First-principles data

Formula, Case, Method, Result
gaseous IF2⁻, "singlet, anion of: iodine difluoride", ωB97X-D3(BJ), Hirshfeld charge on the I atom -0.13 e; Hirshfeld charge on each F atom -0.44 e
gaseous IF5⁻, "doublet, anion of: iodine pentafluoride", ωB97X-D3(BJ), Hirshfeld charge on the I atom 0.68 e; least positive Hirshfeld charge on one F atom -0.39 e; most positive Hirshfeld charge on one F atom -0.32 e; Hirshfeld spin population on the I atom 0.48; lowest Hirshfeld spin population on one F atom 0.04; highest Hirshfeld spin population on one F atom 0.35
gaseous IF7, name: iodine heptafluoride, ωB97X-D3(BJ), Hirshfeld charge on the I atom 1.03 e; least positive Hirshfeld charge on one F atom -0.17 e; most positive Hirshfeld charge on one F atom -0.10 e